At the r²SCAN-D4/SMD//B3LYP-D4 level, the Si-N hydrolysis reaction, assisted by H2PO4⁻, in aqueous etching of silicon nitride (modeled as a SiF3-N(SiH3)2 cluster) (3 additional explicit water molecules, 1 M etchant, associative mechanism) (remark: this method missed its lab check) shows a complexation free energy at 25 °C (reactant complex minus separated reactants) of 28.0 kJ mol⁻¹, a ΔG_TS1 referenced to the separate reactants (Si–O bond making and H transfer, T = 25 °C) of 33.9 kJ mol⁻¹, a G_rel of the 1st intermediate (adduct, T = 25 °C, referenced to separated reactants) of -20.2 kJ mol⁻¹, a ΔG(separated reactants → transition state 2) for forming the Si–O bond at 25 °C of 7.0 kJ mol⁻¹, a relative Gibbs energy of the adduct INT2 (25 °C, separated reactants as zero) of -7.9 kJ mol⁻¹ and a Gibbs energy ΔG at 25 °C of transition state 3 (silicon–oxygen bond cleavage accompanied by hydrogen transfer) referenced to infinitely separated reactants of 18.5 kJ mol⁻¹.